[hybrid DFT (HSE06)] CsMgP [P4/nmm]: calculated minimum vertical gap between the valence and conduction bands = 2.08 eV, calculated band gap with SOC = 2.02 eV